Calculated properties

Hf$_2$FeNiIr$_2$Al$_2$ (P-4m2)
functional: r2SCAN meta-GGA
sizes of spin moments (with spin-orbit coupling, Fe): 1.38 μB
sizes of spin moments (with spin-orbit coupling, Ni): 0.00 μB
net spin moment (with spin-orbit coupling): 0.00 μB per formula unit

Pb2SiSe4 (P21/c)
functional: r2SCAN+rVV10
electrons per atom (filled shells, Pb 6s): 1.9
band centre from the valence band top (filled shells, Pb 6s): -7.01 eV
electrons per atom (filled shells, Pb 6p): 1.6
electrons per atom (filled shells, Si 3p): 2.3
electrons per atom (filled shells, Se 4p): 4.5
band centre from the valence band top (filled shells, Se 4p): -2.02 eV